Simulation summary

We ran DFT (r2SCAN) on Co₄NiSi₁₀ in #71 (under biaxial strain of -1.6% in the (001) plane) and found that its d_max from Co to its first coordination shell is 2.315 Å and its ε_zz (z normal to the (001) plane) is 1.244 %.